Calculated properties

Formula	Space group	System	Method	Remark	Result
CoSi₂	Fm3̄m	interstitial Ta atom (Taᵢ)	RPBE	not checked against measurements	formation energy relative to the most stable Ta site in the extreme Co-rich limit, where a native defect has zero formation energy 0.06 eV; formation energy relative to the most stable Ta site in the extreme Si-rich limit, where a native defect has zero formation energy 0.00 eV; relative formation energy of Ta (most stable site = 0) at chemical potentials midway between the two limits 0.00 eV
AlRu	Pm3̄m	Ta substitutional on Al (TaAl)	GGA-PBEsol	not checked against measurements	formation energy relative to the most stable Ta site in the extreme Ru-rich limit, where a native defect has zero formation energy 0.00 eV; formation energy relative to the most stable Ta site in the extreme Al-rich limit, where a native defect has zero formation energy 0.00 eV; relative formation energy of Ta (most stable site = 0) at chemical potentials midway between the two limits 0.00 eV